Simulation summary

1. MoTe2, ultrathin sheet, both in-plane lattice constants changed by +0.5%: PBEsol lowest optical phonon at the zone centre (negative if imaginary) 117.8 cm⁻¹
2. orthorhombic ZnMgO2 [Pmn2_1, orthorhombic], +1% isotropic strain within the (001) plane: PBEsol lowest optical phonon at the zone centre (negative if imaginary) 73.51 cm⁻¹, mean electronic relative permittivity 3.696, long-wavelength refractive index (mean over directions) 1.923